Simulation summary

## NiTiZr<sub>2</sub> [No. 123]
r2SCAN results
ρλ perpendicular to the c-axis: 10.69 10⁻¹⁶ Ω m²
(ρλ)_c: 12.20 10⁻¹⁶ Ω m²

## Cu<sub>2</sub>K<sub>2</sub>SeTe [No. 187]
HSE06 results
volume per atom: 27.1 Å³/atom

## NbW<sub>5</sub> [No. 164]
SevenNet-l3i5 (machine-learned potential) results
lowest optical-branch frequency at the BZ center (negative for an imaginary mode): 111.3 cm⁻¹

## Cs<sub>2</sub>F<sub>6</sub>PRb [No. 225]
r2SCAN results
volume per atom: 20.2 Å³/atom

## AlGa<sub>2</sub>P<sub>3</sub> [No. 119], +3% equibiaxial strain in (001)
PET-OMat-S (machine-learned potential) results
strain energy: 14.14 meV per atom
average in-plane stress (σ<sub>xx</sub> + σ<sub>yy</sub>)/2 (tensile > 0): 3.499 GPa

## HfSn4S6Se4 [P3m1], +0.75% biaxial strain in the (0001) plane
rVV10 results
strain energy: 1.056 meV per atom
average in-plane stress (σ<sub>xx</sub> + σ<sub>yy</sub>)/2 (tensile > 0): 0.905 GPa

## RhPt5 [C2/m], +3.6% uniaxial strain along [100], other dimensions held
HSEsol results
near-Fermi-level density of states (DOS, window half-width ≈ 0.2 eV): 1.307 states/eV per atom
strain energy: 20.75 meV per atom
σ (uniaxial, tension positive): 11.68 GPa

## Heusler Co<sub>2</sub>GaMn [No. 225], +1.6% uniaxial deformation along [110], cell otherwise fixed
r2SCAN results
near-Fermi-level density of states (DOS, window half-width ≈ 0.2 eV): 0.729 states/eV per atom
average band velocity magnitude at E<sub>F</sub>: 2.265 10⁵ m/s
spin polarization ratio near the Fermi energy: 6.50 %
largest on-site spin moment: 3.046 μ_B
strain energy: 3.444 meV per atom
σ (uniaxial, tension positive): 5.447 GPa
observed: unstrained Co2GaMn (L21, Fm-3m): ordered moment 3 μB (for Mn)